Calculated properties

| Compound | System | Method | Remark | Mean energy of the second-lowest minority-spin Mn d level in the conduction band (above the valence band edge) [eV] | Bottom of the second-lowest minority-spin Mn d level in the conduction band (above the valence band edge) [eV] | Top of the second-lowest minority-spin Mn d level in the conduction band (above the valence band edge) [eV] | Filling of the second-lowest minority-spin Mn d level in the conduction band [%] | Share on Mn of the second-lowest minority-spin Mn d level in the conduction band [%] |
|---|---|---|---|---|---|---|---|---|
| Mn-doped SiGe (F-43m, 6.25% of Ge sites substituted, 1.5×10²¹ cm⁻³) | ordered alloy, periodic array of neutral dopants, at the undoped r2SCAN lattice, no spin-orbit coupling | HSE06 on r2SCAN geometries | not checked against measurements; its carriers are neither clearly free nor bound; the valence band edge is ill-defined | 2.03 | 1.92 | 2.09 | 0.0 | 49 |